DFT results

delta′-strontium metasilicate, at 300 K by r2SCAN meta-GGA -> median heat-carrier MFP 23 nm, median heat-carrier speed 3.0 km s⁻¹, median heat-carrier lifetime 6.6 ps
TiSnO4 (space group Cmmm), electrons by r2SCAN+SOC -> maximum PF/τ at 300 K 3.3 ×10¹⁰ W/(m K² s), maximum PF/τ at 600 K 8.8 ×10¹⁰ W/(m K² s), maximum PF/τ at 900 K 16 ×10¹⁰ W/(m K² s)